First-principles data

Li2AgF4 [I4/mmm, No. 139]; DFT-r2SCAN; total magnetic moment per atom 0.00 μB/atom
Mn5Cl8 [P-3m1, No. 164]; r2SCAN+U+rVV10; formation energy -1.44 eV/atom
LaNi2Si2 [I4/mmm]; DFT-r2SCAN; calculated density 6.37 g cm⁻³; energy of cohesion 5.29 eV/atom; density of states at the Fermi level 0.71 per eV per atom
Os2SbPTe2 [P2_1, No. 4], no spin; DFT-PBE; volume 21.2 Å³ per atom
BaLuCuSe3 [Cmcm, No. 63], gap: HSE06, wavelength: 589, thickness: 500; r2SCAN with independent particles and HSE06's gap, where absorption reaches 1 per μm (remark: by direct transitions alone, 0.79 eV above the indirect gap); photon energy at α = 1 × 10⁴ cm⁻¹ 2.57 eV
LiTaWO6 [R3]; DFT-r2SCAN; calculated lowest direct bandgap 4.32 eV
Mn4OSe3 [P-4m2, No. 115]; r2SCAN+rVV10; total magnetic moment per atom 0.00 μB/atom
Nb2Re2Fe3 [P6/mmm]; DFT-r2SCAN; total magnetic moment per atom 0.00 μB/atom